DFT results

formula & symmetry & case & theory & result \\
\hline
Y2S3 (yttrium sulfide) & Pnma & interstitial Li atom & r²SCAN with HSE06 band edges & (+/0) defect level above the top of the valence band 1.43 eV; (+/0) defect level below the bottom of the conduction band 0.02 eV \\
BaSnSi3O9 & P-6c2 & neutral Si vacancy, Si-rich & r²SCAN & E_f 13.4 eV \\